pre-abstraction complex for WCl₆ + SiCl₃ → WCl₅ + SiCl₄ (gas phase), in the doublet electronic state
functional: ωB97M-V//ωB97X-D3(BJ)
remark: not checked against measurements; strong spin-orbit coupling is left out
enthalpy at 298 K relative to the separated reactants: -11.5 kJ/mol

the aqueous cleavage of the In-N bond of In(OH)2(H2O)-NHIn(OH)2(H2O) (a cluster model of InN) by HF with H3O⁺, 3 further explicit waters, etchant at 1 mol/L, its parts already together, a path on which the metal first binds the new group
functional: ωB97M-V/SMD//B3LYP-D4
remark: this method missed its lab check; the metal has fewer neighbors than in many solids, so may react far more easily than its film; the metal may hold too few waters; ωB97M-V's barriers on metals are below measured ones; forms with a further bridge, which can be much lower, were left out
Gibbs energy barrier at 25 °C (largest rise from the reactants or any minimum reached first): 69.7 kJ/mol
log10 of the Eyring rate per bond in s⁻¹ (25 °C, 1 mol/L of preassociated etchant): 0.6

gaseous CoOI2⁻, quintet, anion of: diiodooxocobalt
functional: ωB97X-D3(BJ)
Co-O distance: 1.640 Å
Co-I distance (center to ligand): 2.551 Å
I-Co-I angle: 119 degrees
I-Co-O angle: 121 degrees

the reaction Al(CH3)3* + RuCl4* → Al(CH3)3Cl* + RuCl3* on Al-terminated RuAl(100)
functional: rev-vdW-DF2
remark: this method missed its lab check; close to its periodic image, so may depend on the cell's size; further bonds break past the saddle
activation barrier from the separately adsorbed reactants: 0.60 eV